Calculated properties

Compound & Space group & Theory & Remark & Result \\
\hline
rhombohedral Ga$_{2}$In & R$\bar{3}$m & MACE-MPA-0 (machine-learned potential) & doubtful: it relaxed to a cell whose proportions differ from the given one's by over 8% & energy of formation 0.08 eV per atom \\
monoclinic InSc$_{2}$N & C2/m & SOGGA11 & - & volume 17.8 Å³ per atom \\
cubic Cs$_{2}$SiH$_{6}$ & Fm$\bar{3}$m & B3LYP & - & calculated smallest direct gap 4.400 eV \\
tetragonal InZrSc & I4mm & DFT (r2SCAN) & - & energy of formation -0.36 eV per atom \\